Simulation summary

| Compound | Symmetry | Case | Method | Result |
|---|---|---|---|---|
| Heusler GaMnCo2 | No. 225 | (110) surface plane, 8.0 Å film | DFT-PBEsol | work function Φ 4.8 eV |
| MoTiN | No. 119 | (100) surface plane, 6.4 Å film | DFT-PBE | specific surface energy 1.8 J m⁻² |